Calculations on an In atom (with a share of the trapped electrons; neighbours O at 2.12, 2.15, 2.23 and 2.42 Å; nearest metal In at 2.95 Å; 1.82 Å from the defect) at an O vacancy with one H 3.4 Å away (charge -1; as H on metal; the missing O was bonded to 2 In, 1 Ga and 1 Zn; the metals nearest to the vacant site are In at 1.5 Å, In at 1.8 Å, In at 2.6 Å, In at 2.8 Å and Ga at 3.4 Å) in amorphous In-Ga-Zn-O (In:Ga:Zn = 2:3:1) with r2SCAN ΔSCF (remark: not checked against measurements; a learned potential made the glass; metals trap two of the electrons, and in HSE06 such forms are almost never as stable as charge +1; without the cell's charged background, about 0.2 eV higher per unit of positive charge) yield an In 3d core-level binding energy shift relative to the In average in the defect-free film of 0.21 eV.